crystal	symmetry	functional	remark	magnetic moment [Bohr magnetons per atom]
Ba2Fe2O5	P21	DFT (r2SCAN)	-	0.00
KBaAl2Si2	P-3m1	DFT (r2SCAN)	-	0.00
natisite-type Li2TiGeO5	-	DFT (r2SCAN)	-	0.00
Ge2H7Cl3	P1	r2SCAN+D4	-	0.00
Li11Co6O18	Fdd2	r2SCAN+U	-	0.00
LiCu3Se3	Pmmn	r2SCAN+rVV10	-	0.00
PdTa2O6	P4_2/mnm	DFT (r2SCAN)	-	0.00
BaSr(O2)2	I-42d	DFT (r2SCAN)	-	0.00
IrO2F2	I4_1md	DFT (r2SCAN)	-	0.00
CsInSn2S6	P-31m	DFT (r2SCAN)	-	0.00
Hf2TiN4	Fd-3m	r2SCAN+rVV10	-	0.00
Cs2WF6	C2/m	DFT-PBE	-	0.00
B1 lithium chloride	-	DFT (r2SCAN)	-	0.00
Sr2NiH4	P-3m1	DFT (r2SCAN)	-	0.00
MnHg2	P6/mmm	DFT-PBE	-	0.00
Cs2LiLuF6	Fm-3m	PBE0	-	0.00
Sr3Sc2O5Cl2	I4/mmm	r2SCAN+rVV10	-	0.00
Sr2MnCrO6	Fm-3m	r2SCAN+U	-	0.10
CsZnNiF6	Imma	r2SCAN+U	-	0.00
Na4CrSeCl3	P4/nmm	DFT (r2SCAN)	-	0.00
SrFeRhAs2	I-4m2	DFT (r2SCAN)	-	0.00
SrIn2Po4	Cccm	DFT (r2SCAN)	-	0.00
Ba8PdTe5O24	C2/m	DFT (r2SCAN)	the magnetic order is undecided	0.03
Ti2N2BrF	P2_1/m	r2SCAN+rVV10	-	0.00